According to r2SCAN, Fr2GeF6 (P-3m1) has a V/N of 19.3 A^3/atom.

At the r2SCAN level, BaPdPt2 (R-3m, #166) shows a calculated bandgap energy of 0.00 eV.

According to r2SCAN, Sc4Zn3Ga (R-3m, #166) has an unscreened free-carrier plasma energy ħω_p of 3.61 eV, a lowest bulk plasmon energy of 13.65 eV, an αs (opaque sample) of 48 %, a VLT (10 nm film) of 25 %, a width of the hyperbolic region of 0.00 eV and an absorptive part ε2 of the interband dielectric function averaged from 800 to 2500 nm of 13.

At the r2SCAN level, Y5Sn3Ge (P63/mcm, #193) shows an unscreened free-carrier plasma energy ħω_p of 1.65 eV, a minimum Drude plasma frequency over polarization directions of 1.49 eV, a lowest bulk plasmon energy of 13.90 eV, an αs (opaque sample) of 50 %, a VLT (10 nm film) of 26 % and a width of the hyperbolic region of 0.00 eV.

According to r2SCAN shifted to the HSE06 gap, KLuW2O8 (potassium lutetium double tungstate) (C2/c, #15) has a long-wavelength refractive index of 2.08, a high-frequency dielectric constant of 4.32, a n(589 nm) of 2.13, a double refraction at long wavelengths of 0.051, a birefringence at a wavelength of 589 nm of 0.055 and an Abbe coefficient of 30. Experimentally, it has a refractive index of 2.03 (monoclinic I2/c, at 1000 nm, middle principal value).

At the r2SCAN+rVV10 level, NOClF4 (I4cm, #108) shows an electron band mass of 3.20 m_e.

At the r2SCAN level, NbAuGa (P21/m, #11) shows a principal component of the electric field gradient at the niobium site of -4.41 ×10²¹ V/m², a niobium electric field gradient (EFG) asymmetry parameter of 0.82, an absolute value of the nuclear quadrupole coupling constant of niobium of 34.1 MHz, a highest NQR transition frequency for Nb of 5.36 MHz, a principal component of the electric field gradient at the gallium site of 6.36 ×10²¹ V/m² and a gallium electric field gradient (EFG) asymmetry parameter of 0.68.

According to r2SCAN, BaCa14Mg (Amm2, #38) has a log-log slope of magnetic moment versus volume of 0.09 and a bulk modulus of 17.0 GPa.